Q: What does HISS give for an O dangling bond (backed by two Al) near the interface of amorphous Al2O3 on monolayer WSe2 (within non-crystalline Al2O3, 1.5 Å from interface no. 1) (remark: one site in one model; shallow levels aren't counted; a metastable neutral radical may be missing)?
A: The stable charge state q for all Fermi levels in the gap of the WSe2 monolayer is -1 e.

Q: What does HISS give for a vacant O site near the amorphous HfO2/monolayer WSe2 interface (4.2 Å from interface 2 in a-HfO2, coordinated by 3 Hf) (remark: one site in one model; shallow levels aren't counted; a nearby site is lower; a lower state of another sort isn't counted; a lower structure may be missing)?
A: The stable charge state q for all Fermi levels in the gap of the WSe2 monolayer is 2 e.